{"formula": "GaAlN₂", "sg": "P3m1", "case": "P3m1 configuration, 50% heteroatomic pairs", "xc": "PBE", "total energy with respect to the P3m1 configuration with 33% unlike-atom pairs [meV per atom]": 0.768}
{"formula": "MgZn₂O₃", "sg": "P6₃mc", "xc": "MACE-MPA-0+D3(BJ) (machine-learned potential)", "total energy with respect to the P3m1 configuration with 33% unlike-atom pairs [meV per atom]": 1.228}
{"formula": "Ga₂PAs", "sg": "P3m1", "case": "P3m1 configuration, 17% heteroatomic pairs", "xc": "PET-MAD-S 1.6 (machine-learned potential)", "total energy with respect to the P3m1 configuration with 33% unlike-atom pairs [meV per atom]": -1.133}
{"formula": "SnSiGe₂", "sg": "P3m1", "case": "P3m1 configuration, 17% heteroatomic pairs", "xc": "GFN1-xTB (tight binding)", "total energy with respect to the P3m1 configuration with 33% unlike-atom pairs [meV per atom]": 12.20}